Compound & Space group & Case & Theory & Remark & Result \\
\hline
tetragonal Pd$_{4}$P(110) slab & I4$_{1}$/a, tetragonal & 7.2 Å film & DFT (PBEsol) & - & D(E) averaged from about 0.2 eV below to about 0.2 eV above E$_{F}$ 0.502 states/eV per atom \\
tetragonal LaCoPdP$_{2}$ & P4/nmm, tetragonal & - & HSE06 hybrid DFT & - & D(E) averaged from about 0.2 eV below to about 0.2 eV above E$_{F}$ 0.271 states/eV per atom \\
tetragonal CaScSe$_{2}$(100) slab & P4/nmm, tetragonal & 4.0 Å film & r2SCAN+rVV10 & - & D(E) averaged from about 0.2 eV below to about 0.2 eV above E$_{F}$ 0.589 states/eV per atom \\
tetragonal FeIr$_{2}$Rh(100) slab & I-4m2, tetragonal & 7.5 Å film & DFT (PBEsol) & - & D(E) averaged from about 0.2 eV below to about 0.2 eV above E$_{F}$ 1.213 states/eV per atom; electron spin polarization in an energy window around E$_{F}$ 2.80 %; maximum local spin moment 2.991 μ_B \\
tetragonal W$_{5}$As$_{4}$ & I4/m, tetragonal & - & HISS & - & D(E) averaged from about 0.2 eV below to about 0.2 eV above E$_{F}$ 0.285 states/eV per atom \\
BaAuGa2 & - & (001) film, about 14 Å thick (on the ordered crystal's own axes), with Cd for the outermost Ga & r2SCAN meta-GGA & - & D(E) averaged from about 0.2 eV below to about 0.2 eV above E$_{F}$ 0.581 states/eV per atom \\
monoclinic Ni$_{3}$Te$_{2}$Se$_{4}$(010) slab & C2/m, monoclinic & 3.7 Å film & HSE03 & - & D(E) averaged from about 0.2 eV below to about 0.2 eV above E$_{F}$ 0.538 states/eV per atom \\
rhombohedral AuSn$_{2}$Sb(11-20) slab & R-3m, rhombohedral & 8.4 Å film & HISS & - & D(E) averaged from about 0.2 eV below to about 0.2 eV above E$_{F}$ 0.363 states/eV per atom \\
monoclinic Sc$_{3}$AsTe(010) slab & P2$_{1}$/m, monoclinic & 3.9 Å film & DFT-LDA & - & D(E) averaged from about 0.2 eV below to about 0.2 eV above E$_{F}$ 1.128 states/eV per atom \\
tetragonal U$_{2}$Ir$_{2}$Sn(100) slab & P4/mbm, tetragonal & 7.6 Å film & r2SCAN meta-GGA & - & D(E) averaged from about 0.2 eV below to about 0.2 eV above E$_{F}$ 1.169 states/eV per atom; electron spin polarization in an energy window around E$_{F}$ 48.44 %; maximum local spin moment 2.359 μ_B \\
tetragonal Zr$_{2}$TaFe(110) slab & P4mm, tetragonal & 4.4 Å film & DFT (PBEsol) & - & D(E) averaged from about 0.2 eV below to about 0.2 eV above E$_{F}$ 1.252 states/eV per atom; maximum local spin moment 0.000 μ_B \\
orthorhombic VPt$_{5}$Ni$_{6}$(001) slab & Immm, orthorhombic & 16.9 Å film & DFT (PBEsol) & - & D(E) averaged from about 0.2 eV below to about 0.2 eV above E$_{F}$ 1.516 states/eV per atom \\
tetragonal CaPt$_{3}$Si(100) slab & I4mm, tetragonal & 8.0 Å film & r2SCAN+SOC & doubtful & D(E) averaged from about 0.2 eV below to about 0.2 eV above E$_{F}$ 0.368 states/eV per atom \\
orthorhombic Au$_{4}$Al & Cmmm, orthorhombic & - & r2SCAN meta-GGA & - & D(E) averaged from about 0.2 eV below to about 0.2 eV above E$_{F}$ 0.270 states/eV per atom \\
tetragonal Nb$_{3}$Cu$_{2}$(110) slab & I4/mmm, tetragonal & 9.2 Å film & DFT (PBEsol) & - & D(E) averaged from about 0.2 eV below to about 0.2 eV above E$_{F}$ 0.769 states/eV per atom \\
FeIr$_{2}$Pt & - & (100) thin film, about 8 Å thick, with Ru for the outermost Fe & MS-B86bl & doubtful & D(E) averaged from about 0.2 eV below to about 0.2 eV above E$_{F}$ 1.138 states/eV per atom; electron spin polarization in an energy window around E$_{F}$ -10.82 %; maximum local spin moment 3.039 μ_B \\
Pd5Cu4 & I4/mmm & (101) surface, 6.7 Å film & SOGGA & - & D(E) averaged from about 0.2 eV below to about 0.2 eV above E$_{F}$ 1.023 states/eV per atom \\
tetragonal IrGaAl$_{4}$(010) slab & I4$_{1}$/amd, tetragonal & 6.3 Å film & r2SCAN meta-GGA & - & D(E) averaged from about 0.2 eV below to about 0.2 eV above E$_{F}$ 0.447 states/eV per atom \\
hexagonal HfPdSi(10-10) slab & P-62m, hexagonal & 18.9 Å film & HISS & - & D(E) averaged from about 0.2 eV below to about 0.2 eV above E$_{F}$ 0.224 states/eV per atom \\
tetragonal V$_{4}$CrMn$_{3}$ & P4/mmm, tetragonal & - & r2SCAN meta-GGA & - & D(E) averaged from about 0.2 eV below to about 0.2 eV above E$_{F}$ 0.583 states/eV per atom \\
monoclinic AgCu(001) slab & P2$_{1}$/m, monoclinic & 17.9 Å film & GAM & - & D(E) averaged from about 0.2 eV below to about 0.2 eV above E$_{F}$ 0.278 states/eV per atom \\
trigonal CoPtCu$_{4}$(11-20) slab & P-3m1, trigonal & 7.8 Å film & BEEF-vdW & - & D(E) averaged from about 0.2 eV below to about 0.2 eV above E$_{F}$ 0.659 states/eV per atom; electron spin polarization in an energy window around E$_{F}$ -34.44 %; maximum local spin moment 1.808 μ_B \\
tetragonal MgMnPd$_{6}$(100) slab & I4mm, tetragonal & 7.8 Å film & r2SCAN meta-GGA & - & D(E) averaged from about 0.2 eV below to about 0.2 eV above E$_{F}$ 0.739 states/eV per atom; electron spin polarization in an energy window around E$_{F}$ -12.93 %; maximum local spin moment 4.249 μ_B \\
DyTiGe & - & (001) thin film, about 8 Å thick, with Sc for the outermost Dy & DFT (PBEsol) & - & D(E) averaged from about 0.2 eV below to about 0.2 eV above E$_{F}$ 0.910 states/eV per atom; electron spin polarization in an energy window around E$_{F}$ -9.55 %; maximum local spin moment 0.103 μ_B \\
Zr3O & - & (11-20) film, about 11 Å thick, with Hf for the outermost Zr & rev-vdW-DF2 & - & D(E) averaged from about 0.2 eV below to about 0.2 eV above E$_{F}$ 0.808 states/eV per atom \\
Mg2CuAl & P63/mmc & - & DFT (PBEsol) & - & D(E) averaged from about 0.2 eV below to about 0.2 eV above E$_{F}$ 0.268 states/eV per atom \\
WCr$_{3}$ & - & (110) thin film, about 8 Å thick, with Mo for the outermost Cr & DFT (PBEsol) & - & D(E) averaged from about 0.2 eV below to about 0.2 eV above E$_{F}$ 0.971 states/eV per atom \\
La$_{3}$Pt$_{2}$NiSn$_{3}$ & - & (10-10) thin film, about 13 Å thick (on the ordered crystal's own axes), with Lu for the outermost La & DFT (PBEsol) & - & D(E) averaged from about 0.2 eV below to about 0.2 eV above E$_{F}$ 0.546 states/eV per atom \\
tetragonal TiVGe(001) slab & I4/mmm, tetragonal & 13.8 Å film & v2-sregTM & - & D(E) averaged from about 0.2 eV below to about 0.2 eV above E$_{F}$ 0.770 states/eV per atom \\
Pd4Si & - & (101) film, about 9 Å thick, with Ag for the outermost Pd & vdW-DF2 & - & D(E) averaged from about 0.2 eV below to about 0.2 eV above E$_{F}$ 0.378 states/eV per atom \\
tetragonal Sc$_{4}$TiSb$_{5}$(100) slab & I4/mmm, tetragonal & 8.1 Å film & vdW-DF2 & - & D(E) averaged from about 0.2 eV below to about 0.2 eV above E$_{F}$ 0.584 states/eV per atom \\
rhombohedral GeSbTe$_{3}$ & R3m, rhombohedral & freestanding sheet, 3 layers & DFT-LDA & - & D(E) averaged from about 0.2 eV below to about 0.2 eV above E$_{F}$ 0.540 states/eV per atom \\